- NiAs-type CrTe (P6_3/mmc, hexagonal): DFT (LDA) density of states within about 0.2 eV of the Fermi level 0.680 states/eV per atom, spin polarisation near the Fermi level 38.39 %, largest spin moment on one atom 3.720 μB [experiment: ordered moment 2.45 μB (NiAs type, for Cr)]
- HfSnO4 (P2/c, monoclinic): DFT (PBEsol) formation energy -2.66 eV/atom
- Y2HfSiO7 (Cm, monoclinic): r2SCAN+rVV10 formation energy -3.64 eV/atom
- NiAl2 (P-3m1): SevenNet-0 (machine-learned potential) lowest optical phonon at the zone centre (negative if imaginary) 170.2 cm⁻¹
- PdNi3Ag2Sn2 (Pm, monoclinic): SevenNet-0 (machine-learned potential) formation energy -0.10 eV/atom
- TaNb3As2Sb2 (Cm, monoclinic): B3LYP computed band gap 0.54 eV
- SnSi3C2Ge2 (Pmm2, orthorhombic): PET-MAD-S 1.6 (machine-learned potential) (remark: doubtful: it relaxed to a cell whose proportions differ from the given one's by over 8%) lowest optical phonon at the zone centre (negative if imaginary) 105.2 cm⁻¹
- 2H-SnS2 (P-3m1): PBE+D3(BJ) static dielectric constant 15.9 [experiment: static permittivity 17.8 (in the basal plane, infrared reflectivity)]
- NbP (I4_1md, tetragonal): optB88-vdW lowest optical phonon at the zone centre (negative if imaginary) 174.3 cm⁻¹
- SnPtS4 (P-3m1, trigonal): rev-vdW-DF2 volume 20.7 Å³/atom
- Co9S8 (Fm-3m), -3% uniaxial strain along [001], other dimensions held: DFT (r2SCAN) mean distance to the nearest neighbour 2.103 Å, shortest distance from Co to its first shell of neighbours 2.057 Å, longest distance from Co to its first shell of neighbours 2.446 Å
- Ga2AsSb (P-4m2), at 2 GPa: DFT (PBE) density of states within about 0.2 eV of the Fermi level 0.384 states/eV per atom